First-principles data

Compound; Space group; System; Method; Remark; Classical capture barrier from the configuration-coordinate curves (electron capture at charge -2) [eV]; Marcus capture barrier (electron capture at charge -2) [eV]
monoclinic hafnium(IV) oxide; P2_1/c, monoclinic; Mo atom occupying a Hf lattice site (MoHf), net spin 2 μB at charge -2 and 1 μB at charge -3; HSE06; "one charge is never the lowest (negative U); the carrier changes its orbital on the way; from an extrapolated curve; such barriers missed their lab check, and real ones can be far lower"; 0.30; 0.28